- FeN2 (Pnnm, orthorhombic), in the unit cell of RuN2: SCAN+rVV10 magnetic moment 0.8 μB per atom
- LaCo2Ga (R-3m, rhombohedral): DFT-HSE06 magnetic moment 0.9 μB per atom
- LaGdY2Bi2 (C2/m, monoclinic): DFT-HSE06 magnetic moment 1.5 μB per atom
- Ba2Li2CoO2Se2 (I4/mmm, tetragonal): DFT-PBEsol magnetic moment 0.2 μB per atom
- Mg4MnSe2Te3 (Imm2, orthorhombic), in the unit cell of Cd4MnSe2Te3: DFT-PBEsol magnetic moment 0.5 μB per atom
- Cr2MoRh6Pt3 (C2/m, monoclinic): GAM magnetic moment 0.3 μB per atom
- IrCoCuAl3 (P4mm, tetragonal): LAK magnetic moment 0.1 μB per atom
- Ag10CoNi (I4/mmm): PBEsol+SOC magnetic moment 0.2 μB per atom
- Co2NiAl2 (R3m, rhombohedral): r2SCAN+rVV10 magnetic moment 0.5 μB per atom
- V2Mn3Al (Cmmm, orthorhombic), uniaxial ε_[100] = +1.6%, ε⊥ = 0: DFT-r2SCAN (remark: doubtful) magnetic moment 0.7 μB per atom
- InCrO2 (R-3m, rhombohedral): DFT-r2SCAN magnetic moment 0.8 μB per atom
- CrFe4Co (F-43m, cubic): DFT-PBEsol (remark: doubtful) magnetic moment 1.0 μB per atom
- Ta2SnVS8 (Pmm2, orthorhombic): DFT (LDA) (remark: doubtful) magnetic moment 0.1 μB per atom
- TiCo5 (Cmmm, orthorhombic): r2SCAN+rVV10 (remark: doubtful) magnetic moment 1.1 μB per atom
- VRh2Ni (P4/mmm, tetragonal), in the unit cell of TiRh2Ni: r2SCAN+rVV10 (remark: doubtful) magnetic moment 0.2 μB per atom
- CuSiO3 (Pmma, orthorhombic), [010] axis strained uniaxially by +3%: rev-vdW-DF2+U (remark: not the ground state) magnetic moment 0.2 μB per atom
- Heusler Co2MnSb (Fm-3m, cubic): DFT-HSE06 magnetic moment 1.5 μB per atom
- MnPt2 (Immm, orthorhombic), in the unit cell of VPt2: DFT-r2SCAN magnetic moment 1.3 μB per atom
- hexagonal Gd2O3 (P-3m1, trigonal), (10-10) plane strained biaxially by -3.6%: TASK magnetic moment 2.8 μB per atom
- tetragonal MoO2: MS-PBEl magnetic moment 0.7 μB per atom
- MnFePt (Imm2, orthorhombic), in the unit cell of MnFeNi: EV93 (remark: doubtful: the run may have ended in a false, metastable or unconverged electronic or spin state) magnetic moment 0.2 μB per atom
- MnGa2Se4 (I-4), -3.6% biaxial strain in the (001) plane, other dimensions held: v2-sregTM magnetic moment 0.7 μB per atom
- Mn2FeIn (F-43m, cubic): MS-B86bl (remark: not the ground state) magnetic moment 2.5 μB per atom
- Nb5Fe (P4/mmm, tetragonal): PBEsol+SOC magnetic moment 0.1 μB per atom
- GeCu2O4 (C2/c), +2.4% uniaxial strain along [100]: mBEEF magnetic moment 0.0 μB per atom
- GdScO2 (R-3m, rhombohedral), 12 GPa: DFT (LDA) magnetic moment 1.7 μB per atom
- ilmenite-type MnNiO3: r2SCAN+rVV10 magnetic moment 0.2 μB per atom [measured: saturation moment per atom = 0.152 μB (0 K)]
- Ti5MoN6 (P-62m, hexagonal): PBEsol+SOC magnetic moment 0.2 μB per atom
- BaNiO3 (Pm-3m, cubic): DFT-HSE06 (remark: doubtful) magnetic moment 0.0 μB per atom
- FePt2 (Immm, orthorhombic): SCAN magnetic moment 1.3 μB per atom
- MnIrCoGe (F-43m, cubic), 12 GPa: DFT (LDA) magnetic moment 1.3 μB per atom
- Zr2VW (R-3m, rhombohedral): HISS magnetic moment 0.3 μB per atom